- LiSnSbSe3 in P3m1: HSE06 calculated E_g 0.37 eV
- Cs3Au3Sb2 in R-3m, gap: HSE06, wavelength: 589, thickness: 500: r2SCAN+rVV10 with independent particles and HSE06's gap ε_∞ (IPA) 8.02
- MnB2O4 in C2: r2SCAN+U heat of formation -2.48 eV per atom
- AcBi3Fe4O12 in Pm: r2SCAN+U crystal density 8.61 g/cc, energy above the convex hull of competing phases 29 meV/atom
- ZrSe in P63/mmc: r²SCAN compression modulus 125 GPa
- Bi(HSeO3)(SeO3) in Cmc21: HSE06 calculated smallest direct band-gap energy E_g,dir 5.25 eV
- Fe3CrO6 in R3, transition: Curie: r2SCAN+U fit to orders paramagnetic Curie temperature θ_p by total-energy mapping of magnetic orders -827 K, width of the magnon spectrum from mapping the energies of magnetic orders onto a spin model 99 meV, D_sw (energy-mapping method) 1509 meV Å²
- (CNCl)(CCl4) in Cc: r2SCAN+D4 energy above the convex hull of competing phases 186 meV/atom